{"compound": "otherwise H-covered Ge(110)", "system": "reaction F* + H* → HF(g) (recombinative desorption) at two bonded surface atoms (Ge-F and Ge-H), 1.36 nm² cell", "method": "transition-state theory on HSE06-D3(BJ)//r²SCAN+rVV10 with a ωB97M-V cluster correction", "remark": "r2SCAN+rVV10 missed its lab check on barriers", "log10 of k in 1/s for the activated step at a temperature of 300 °C": -6.4, "log10 of k in 1/s for the activated step at a temperature of 400 °C": -3.5, "log10 of k in 1/s for the activated step at a temperature of 500 °C": -1.3}
{"compound": "H/Si(100)-(2×1) with one H at each end of every dimer", "system": "reaction Si-H* + AlMe3 → Si-Me* + AlHMe2 (ligand's swap with surface hydrogen), 1.18 nm² surface cell", "method": "transition-state theory on r²SCAN+rVV10", "remark": "not checked against measurements", "log10 of the rate constant (s⁻¹) for reaction from the adsorbed state at 300 °C": 3.5, "log10 of the rate constant (s⁻¹) for reaction from the adsorbed state at 400 °C": 4.7}